Simulation summary

VASP (HSE06 on PBE+U geometries) predicts that the Cd center in a 700 nm layer of Ga14In22N36 doped at 1·10¹⁷ cm⁻³ has a solar efficiency of 14.1 %.